- marcasite-type ruthenium diphosphide: LDA Debye temperature from elastic wave velocities 665.0 K
- Ga2AlN3 (space group P3m1): PBEsol Debye temperature from elastic wave velocities 682.9 K
- TaIr2Al (space group P4/mmm): r²SCAN Debye temperature from elastic wave velocities 397.7 K
- ordered Ta0.5Nb0.5 (space group No. 221): PBEsol Debye temperature from elastic wave velocities 258.0 K [experiment: Ta0.5Nb0.5 (alloy, Im-3m): Debye temperature = 261 K]
- β1-NiZn (space group No. 123): PBEsol Debye temperature from elastic wave velocities 414.2 K
- ScGaAlN3 (space group No. 156): PBEsol Debye temperature from elastic wave velocities 807.0 K
- wurtzite zinc sulphide (space group No. 186), initial structure: wurtzite: PET-OMAD-S (machine-learned potential) Debye temperature from elastic wave velocities 358.2 K [experiment: ZnS (phase not stated): Debye temperature = 315 K (calorimetric, low-temperature limit)]
- ordered NbAs0.5P0.5 (space group No. 187): PBEsol Debye temperature from elastic wave velocities 512.0 K
- ordered Mg0.5Zn0.5Se (space group No. 156): PBEsol Debye temperature from elastic wave velocities 245.8 K
- Mo2CAl (space group No. 187): PBEsol Debye temperature from elastic wave velocities 587.2 K
- WGeTa (space group No. 107): PBEsol Debye temperature from elastic wave velocities 306.7 K
- NbRuSi (space group F-43m): PBEsol Debye temperature from elastic wave velocities 359.1 K